compound & system & theory & remark & result \\
\hline
gallium nitride (GaN) & Cr$_\text{Ga}$ center, spin state with total moment 3 μB for defect charge 0 and 4 μB for defect charge -1 & r2SCAN + one-dimensional multiphonon theory with HSE06 coupling & one charge would lose its carrier to a band; such values missed their lab check badly, and real capture can be far faster & σ$_{n}$(T = 300 K) for direct multiphonon capture of an electron at a defect of charge 0 2e-23 cm² \\
reaction 1/2 [CoCl2]2(g) → Co(s) + Cl2(g) & - & RPBE//rev-vdW-DF2 & this method missed its lab check, putting depositions too far uphill & reaction energy (electronic) 1.41 eV; Gibbs reaction energy at 200 °C, all gases at 1 bar each 1.27 eV; Gibbs reaction energy at 300 °C, all gases at 1 bar each 1.24 eV; Gibbs reaction energy at 400 °C, all gases at 1 bar each 1.22 eV \\